At the r2SCAN level, Fe1 Ir17 Mg36 (space group No. 123) shows an atomic volume of 16.7 Å³/atom.
According to G0W0@r2SCAN (with r2SCAN's spin-orbit coupling added), Mg2 N3 Nb1 (space group No. 15) has a calculated spin-orbit-corrected G0W0 minimum direct gap of 2.54 eV and a calculated energy difference between the lowest direct and fundamental quasiparticle gaps (G₀W₀ including spin–orbit coupling) of 0.54 eV.
At the a search for surface states (r2SCAN) level, Al1 Ga1 O4 Zn1 (space group No. 74) (remark: may differ on a face or cut of like energy) shows a calculated in-gap extent of unoccupied surface states below the bulk CBM of 0.32 eV, a calculated extent of occupied surface states into the band gap of 0.51 eV and a calculated part of the energy gap Eg taken up by surface states of 0.83 eV.
At the PBEsol level, Ca3IrZn2 (space group Pnma) shows an atomic volume of 24.7 Å³/atom.